First-principles data

Crystal; System; Functional; Remark; Bader charge on the reacting O atom in the transition state [e]; Bader charge on the reacting Si atom in the transition state [e]; Bader charge on the reacting N atom in the transition state [e]; Bader charge on the reacting H atom in the transition state [e]
dried a-SiO2 substrate with strained Si exposed at the surface and free OH at 1.4 groups/nm²; reaction aniline → NHPh* + H* (by N-H scission, opening one of the surface's Si-O bonds), surface cell area 1.45 nm²; r2SCAN+rVV10; "one patch of a glass that a learned potential made; the slab has a lower form"; -1.57; 3.29; -1.44; 0.56